DFT results

| Formula | Case | Functional | Remark | Result |
|---|---|---|---|---|
| a-In–Ga–Zn–O with cation ratio In:Ga:Zn = 1:3:2 | Ga atom (bonded to 4 O; 3.14 Å from the defect) at interstitial H (charge -1; as a hydroxyl; nearest metals Zn at 2.6 Å, In at 2.6 Å, In at 2.7 Å, Ga at 3.0 Å and Ga at 3.1 Å) | r²SCAN | such values missed their lab check; a learned potential made the glass; metals trap two of the electrons, and in HSE06 such forms are almost never as stable as charge +1 | quadrupole coupling C_Q of ⁷¹Ga -11.6 MHz; field-gradient asymmetry η 0.56 |
| a-In–Ga–Zn–O with cation ratio In:Ga:Zn = 3:1:2 | Ga atom (bonded to 5 O at 1.90 to 2.16 Å), defect-free quenched configuration #2 | LAK on r2SCAN geometries | such values missed their lab check; a learned potential made the glass | quadrupole coupling C_Q of ⁷¹Ga -13.6 MHz |
| a-InGaZnO₄ (cooling rate 270 K/ps) | Ga atom (bonded to 4 O; 3.38 Å from the defect) at an O vacancy holding one H (charge +1; as H on metal; the missing O was bonded to 1 Ga and 3 Zn; nearest metals Ga at 1.8 Å, Zn at 2.1 Å, Zn at 2.3 Å, Zn at 2.8 Å and Zn at 2.9 Å) | LAK on r2SCAN geometries | such values missed their lab check; a learned potential made the glass | quadrupole coupling C_Q of ⁷¹Ga -14.8 MHz |
| a-In–Ga–Zn–O with cation ratio In:Ga:Zn = 1:2:1 | Ga atom (bonded to 4 O; 3.27 Å from the defect) at interstitial H (charge -1; as H on metal; nearest metals Zn at 1.6 Å, In at 1.9 Å, Ga at 2.8 Å, In at 2.9 Å and In at 2.9 Å) | LAK on r2SCAN geometries | such values missed their lab check; a learned potential made the glass; usually not the lowest form at this charge; the sign means little, as η is near 1 | quadrupole coupling C_Q of ⁷¹Ga -14.5 MHz |
| amorphous Ga2O3 | Ga atom (with a share of the trapped electrons; neighbours O at 1.90 and 1.95 Å; H at 1.68 Å; nearest metal Ga at 2.47 Å; 1.2 Å from the defect) at an O vacancy holding one H (charge -1; as H on metal; the missing O was bonded to 4 Ga; nearest metals Ga at 1.2 Å, Ga at 1.5 Å, Ga at 3.2 Å, Ga at 3.4 Å and Ga at 3.4 Å) | LAK on r2SCAN geometries | such values missed their lab check; a learned potential made the glass; metals trap two of the electrons, and in HSE06 such forms are almost never as stable as charge +1 | quadrupole coupling C_Q of ⁷¹Ga -26.7 MHz; field-gradient asymmetry η 0.77 |
| a-In–Ga–Zn–O with cation ratio In:Ga:Zn = 1:4:1 | Ga atom (bonded to 4 O; 3.69 Å from the defect) at an O vacancy (charge +2; the missing O was bonded to 3 Ga; nearest metals Ga at 1.8 Å, Ga at 2.1 Å, Ga at 2.3 Å, In at 2.8 Å and Ga at 3.3 Å) | HSE06 on r2SCAN geometries | such values missed their lab check; a learned potential made the glass; includes a lasting rearrangement of the glass; the sign means little, as η is near 1 | quadrupole coupling C_Q of ⁷¹Ga 11.7 MHz |
| a-In–Ga–Zn–O with cation ratio In:Ga:Zn = 2:1:1 | Ga atom (bonded to 4 O; 2.43 Å from the defect) at an O vacancy holding one H (charge +1; as H on metal; the missing O was bonded to 1 In and 2 Ga; nearest metals In at 1.9 Å, Ga at 2.4 Å, Ga at 2.7 Å, Zn at 3.2 Å and Zn at 3.3 Å) | r²SCAN | such values missed their lab check; a learned potential made the glass | quadrupole coupling C_Q of ⁷¹Ga 30.5 MHz; field-gradient asymmetry η 0.84 |
| a-In–Ga–Zn–O with cation ratio In:Ga:Zn = 1:3:6 | Ga atom (bonded to 5 O at 1.84 to 2.34 Å), defect-free quenched configuration #1 | LAK on r2SCAN geometries | such values missed their lab check; a learned potential made the glass; the sign means little, as η is near 1 | quadrupole coupling C_Q of ⁷¹Ga 20.8 MHz |
| amorphous In-Ga mixed oxide with a molar In-to-Ga ratio of 1:1 | Ga atom (neighbours O at 1.82, 1.84, 1.90 and 1.91 Å; nearest metal In at 3.17 Å; 2.36 Å from the defect) at interstitial H (charge +1; as a hydroxyl; nearest metals Ga at 2.4 Å, In at 2.7 Å, Ga at 3.0 Å, Ga at 3.0 Å and In at 3.1 Å) | r²SCAN | such values missed their lab check; a learned potential made the glass | quadrupole coupling C_Q of ⁷¹Ga -23.9 MHz; field-gradient asymmetry η 0.20 |
| a-In–Ga–Zn–O with cation ratio In:Ga:Zn = 2:2:1 | Ga atom (bonded to 4 O; 3.74 Å from the defect) at interstitial H (charge -1; as H on metal; nearest metals Zn at 1.6 Å, In at 2.3 Å, In at 2.6 Å, Ga at 3.4 Å and In at 3.6 Å) | HSE06 on r2SCAN geometries | such values missed their lab check; a learned potential made the glass; usually not the lowest form at this charge | quadrupole coupling C_Q of ⁷¹Ga 20.9 MHz |
| amorphous Ga-Zn mixed oxide with a molar Ga-to-Zn ratio of 2:1 | Ga atom (bonded to 4 O at 1.83 to 1.86 Å), defect-free quenched configuration #1 | HSE06 on r2SCAN geometries | such values missed their lab check; a learned potential made the glass | quadrupole coupling C_Q of ⁷¹Ga -9.9 MHz |
| amorphous Ga-Zn mixed oxide with a molar Ga-to-Zn ratio of 1:2 | Ga atom (bonded to 4 O; 3.67 Å from the defect) (the higher in coupling of 2 such) at an O vacancy holding one H (charge -1; as H on metal; the missing O was bonded to 2 Ga and 2 Zn; nearest metals Ga at 1.8 Å, Zn at 2.6 Å, Zn at 2.8 Å, Zn at 3.3 Å and Zn at 3.4 Å) | LAK on r2SCAN geometries | such values missed their lab check; a learned potential made the glass; metals trap two of the electrons, and in HSE06 such forms are almost never as stable as charge +1; includes a lasting rearrangement of the glass | quadrupole coupling C_Q of ⁷¹Ga 21.6 MHz |
| amorphous Ga-Zn mixed oxide with a molar Ga-to-Zn ratio of 1:5 | Ga atom (bonded to 4 O at 1.83 to 1.90 Å), defect-free quenched configuration #1 | HSE06 on r2SCAN geometries | such values missed their lab check; a learned potential made the glass | quadrupole coupling C_Q of ⁷¹Ga 22.7 MHz |
| amorphous In-Ga oxide (In:Ga = 1:2) | Ga atom (bonded to 5 O; 2.61 Å from the defect) at an O vacancy (charge +2; the missing O was bonded to 1 In and 2 Ga; nearest metals Ga at 2.1 Å, In at 2.1 Å, Ga at 2.2 Å, Ga at 2.6 Å and Ga at 3.4 Å) | HSE06 on r2SCAN geometries | such values missed their lab check; a learned potential made the glass; includes a lasting rearrangement of the glass; the sign means little, as η is near 1 | quadrupole coupling C_Q of ⁷¹Ga -6.4 MHz |
| amorphous In-Ga-Zn oxide (In:Ga:Zn = 4:2:3) | Ga atom (bonded to 5 O at 1.83 to 2.06 Å), defect-free, quenched sample 3 | r²SCAN | such values missed their lab check; a learned potential made the glass | quadrupole coupling C_Q of ⁷¹Ga -18.4 MHz; field-gradient asymmetry η 0.55 |
| amorphous Ga-Zn oxide (Ga:Zn = 1:1) | Ga atom (bonded to 4 O; 2.52 Å from the defect) at interstitial H (charge -1; as a hydroxyl; nearest metals Zn at 2.3 Å, Ga at 2.3 Å, Ga at 2.5 Å, Ga at 3.2 Å and Zn at 3.3 Å) | r²SCAN | such values missed their lab check; a learned potential made the glass; it may ionize in a larger cell; metals trap two of the electrons, and in HSE06 such forms are almost never as stable as charge +1; includes a lasting rearrangement of the glass | quadrupole coupling C_Q of ⁷¹Ga 29.2 MHz; field-gradient asymmetry η 0.46 |
| amorphous In-Ga mixed oxide with a molar In-to-Ga ratio of 1:5 | Ga atom (bonded to 5 O; 2.76 Å from the defect) at interstitial H (charge -1; as a hydroxyl; nearest metals Ga at 2.5 Å, In at 2.5 Å, Ga at 2.5 Å, Ga at 2.8 Å and In at 2.9 Å) | r²SCAN | such values missed their lab check; a learned potential made the glass; metals trap two of the electrons, and in HSE06 such forms are almost never as stable as charge +1 | quadrupole coupling C_Q of ⁷¹Ga 21.9 MHz; field-gradient asymmetry η 0.76 |